Simulation summary

In6NP3As2 in Pm, Sn atom occupying an In lattice site (site 2 of 6), 1 in 12 by r2SCAN+rVV10 => substitution energy 0.5 eV